Computed values

With r²SCAN, we obtain for a substitutionally disordered alloy of Cu2CdSiSe2.5S1.5 in Pmn2_1 a mixing energy per atom (ΔE_mix) of 7.1 meV/atom, an interaction parameter Ω of 0.060 eV per shared site, a crystal density of 5.04 g/cm3 and an excess volume relative to Vegard's law of -0.1 %.